At the HSE06 on r²SCAN geometries level, an In atom (bonded to 6 O; 3.71 Å from the defect) at interstitial H (charge -1; as H on metal; nearest metals In at 1.9 Å, In at 1.9 Å, Ga at 2.3 Å, In at 3.2 Å and Ga at 3.3 Å) in amorphous In-Ga oxide (In:Ga = 2:1) (remark: such values missed their lab check, which had only other elements; a learned potential made the glass; usually not the lowest form at this charge) shows a C_Q (e²qQ/h) of ¹¹⁵In of -77 MHz.
At the r²SCAN with semicore states level, an In atom (bonded to 5 O at 2.05 to 2.27 Å) in amorphous InZnO_x (In/Zn = 2/1) (defect-free, quenched sample 8) (remark: such values missed their lab check, which had only other elements; a learned potential made the glass) shows a C_Q (e²qQ/h) of ¹¹⁵In of 218 MHz.
According to LAK on r²SCAN geometries, an In atom (with a share of the trapped electrons; neighbours O at 2.13 and 2.21 Å; nearest metal Ga at 3.15 Å; 2.82 Å from the defect) at interstitial H (charge -1; as a hydroxyl; nearest metals Ga at 2.4 Å, In at 2.7 Å, In at 2.8 Å, Ga at 3.0 Å and Ga at 3.1 Å) in amorphous InGaO_x (In/Ga = 1/1) (remark: such values missed their lab check, which had only other elements; a learned potential made the glass; it may ionize in a larger cell; metals trap two of the electrons, and in HSE06 such forms are almost never as stable as charge +1) has a C_Q (e²qQ/h) of ¹¹⁵In of 361 MHz and a quadrupole asymmetry parameter η of 0.69.
At the r²SCAN with semicore states level, an In atom (bonded to 6 O at 2.11 to 2.40 Å) in amorphous InZnO_x (In/Zn = 5/1) (defect-free, quenched sample 5) (remark: such values missed their lab check, which had only other elements; a learned potential made the glass) shows a C_Q (e²qQ/h) of ¹¹⁵In of 236 MHz.